According to GGA-PBEsol, a (001)-oriented rock-salt HfN surface (Fm-3m) (6.7 Å film) has a surface energy per unit area of 1.70 J/m^2. At the r²SCAN level, a (010)-oriented orthorhombic HfTiN2 surface (Pmmn) (6.6 Å film) shows a density of states within about 0.2 eV of the Fermi energy of 0.355 states/eV per atom. At the DFT-LDA level, the (100) surface of CaBGeP (P4/nmm) (8.0 Å film) shows a vacuum work function of 3.93 eV. According to BLYP, Mg on the Sr site in cubic perovskite SrTiO3 (1 in 8) (remark: doubtful: it includes the strain energy of another functional's geometry) has a ΔE_sub of 3.11 eV. According to SCAN, a (110)-oriented rock-salt SrS surface (Fm-3m) (8.5 Å film) has an electron affinity of 1.64 eV. At the GLLB-SC level, a freestanding sheet of 2H-MoTe2 (P63/mmc) (2 layers) shows an electron band mass of 0.54 m_e. According to GGA-PBE, a neutral Zr self-interstitial in orthorhombic HfZrTi2O8 (Pmm2) (24-atom cell) has a maximum atomic displacement in the host lattice of 0.888 Å. According to HSE, the (11-20) surface of MgGeN2 (P3m1) (9.6 Å film) has an ionization potential of 5.61 eV. According to GGA-PBE, a (001)-oriented B1 YAs surface (11.7 Å film) has a mean nearest-neighbour (NN) spacing of 2.871 Å, a film thickness (nucleus to nucleus) of 8.887 Å and a minimum distance between any two atoms of 2.827 Å. According to GGA-PBEsol, a (010)-oriented orthorhombic Mn2PAs surface (Pmc21) (5.9 Å film) has a vacuum work function of 3.85 eV. At the GGA-PBE level, tetragonal Fe3CuCo4Mn4Ni4 (I4mm) shows a formation enthalpy of -0.01 eV per atom. According to r²SCAN, a (11-20)-oriented trigonal HfSiC2 surface (P3m1) (10.1 Å film) has an ionization potential of 3.84 eV. According to vdW-DF, tetragonal SrMnCoAs2 (I-4m2) (remark: doubtful) has a density of states within about 0.4 eV of the Fermi energy of 0.713 states/eV per atom, a spin polarisation of the electronic states near the Fermi level of -19.40 % and a maximum spin magnetic moment on a single atom of 1.781 Bohr magnetons. At the PET-OMAD-S (machine-learned potential) level, cubic Pb4SeS3 (Pm-3m) shows an average volume per atom of 26.4 A^3/atom. At the PW91 level, N on the O site (site 1 of 4) in trigonal BeCu3O4 (P3m1) (25% N) shows a density of states within about 0.4 eV of the Fermi energy of 0.643 states/eV per atom. At the r2SCAN+rVV10 level, a (11-20)-oriented rhombohedral MgSiN2 surface (R-3m) (5.7 Å film) shows an electron affinity of 2.20 eV. At the GFN1-xTB (tight binding) level, trigonal Ga6P2NAs3 (P31m) shows a Hill shear modulus of 35.11 GPa, a VRH Young's modulus of 89.31 GPa and a Γ-point frequency of the computational cell's topmost phonon branch of 361.0 cm-1. According to r²SCAN, monoclinic GaAl (Pm) has a formation enthalpy of 0.09 eV per atom. At the DFT-LDA level, a freestanding sheet of orthorhombic CuTe (2 layers) shows a density of states within about 0.2 eV of the Fermi energy of 0.371 states/eV per atom. According to GGA-PBEsol, Fe on the W site in a sheet of VWS2Se2 (25% Fe) (remark: doubtful) has a vertical height h between the lowest and highest atoms of 3.176 Å, a mean dopant-site bond length (CN = 6) of 2.323 Å and a change in the in-plane area per atom of -1.783 %. At the PBE+D3(BJ) level, hexagonal LiMg7 (P-6m2) shows a density of states within about 0.2 eV of the Fermi energy of 0.316 states/eV per atom. At the HSE06@PBE level, BiSb3Se4Te2 (Pm) shows a calculated minimum direct band gap of 0.600 eV. At the r²SCAN level, a (11-20)-oriented trigonal InScO3 surface (P3m1) (10.1 Å film) shows a surface energy per unit area of 1.61 J/m^2. At the PBE+D3(BJ) level, a (0001)-oriented corundum-type Ga2O3 surface (9.1 Å film) shows an ionization potential of 6.84 eV.